Simulation summary

[GGA-PBEsol] Ca2ScBiO6 (Fm-3m): formation energy from the elements = -2.32 eV atom⁻¹
[HSE06 hybrid DFT] Mg3Pb3Se5Te (P3m1) (remark: doubtful: it includes the strain energy of another functional's geometry): formation energy from the elements = -0.86 eV atom⁻¹
[MACE-MPA-0 (machine-learned potential)] Sr4Zr3O10 (I4/mmm): formation energy from the elements = -3.30 eV atom⁻¹
[GGA-PBEsol] La6C2SnSb (Fm-3m): formation energy from the elements = -0.54 eV atom⁻¹
[SCAN] A15 Cr3Os: formation energy from the elements = -0.03 eV atom⁻¹
[MACE-MPA-0 (machine-learned potential)] Al2Co (I41/amd): formation energy from the elements = -0.36 eV atom⁻¹
[HSE06 hybrid DFT] ZrTaV6 (Amm2): formation energy from the elements = 0.12 eV atom⁻¹
[TM] CsSnBiBr6 (P312): formation energy from the elements = -1.18 eV atom⁻¹
[PET-OMat-S (machine-learned potential)] V2WMn2 (R-3m): formation energy from the elements = -0.08 eV atom⁻¹
[SCAN] MgTl2HfTe4 (P4/nbm) (remark: doubtful: it includes the strain energy of another functional's geometry): formation energy from the elements = -0.61 eV atom⁻¹
[vdW-DF-cx] PbCuO2 (Cmmm): formation energy from the elements = -0.90 eV atom⁻¹
[HSE06 hybrid DFT] NbCu (P4/nmm) (remark: doubtful: it includes the strain energy of another functional's geometry): formation energy from the elements = 0.19 eV atom⁻¹
[r2SCAN+SOC] LaRhAl4Si2 (P4/mmm): formation energy from the elements = -0.68 eV atom⁻¹
[HSE06 hybrid DFT] PtMg7 (Fm-3m) (remark: doubtful: it includes the strain energy of another functional's geometry): formation energy from the elements = -0.18 eV atom⁻¹
[GGA-PBEsol] AlScGe2O7 (C2): formation energy from the elements = -2.48 eV atom⁻¹
[rMS-RPBEl] MgHgS2 (P3m1): formation energy from the elements = -0.73 eV atom⁻¹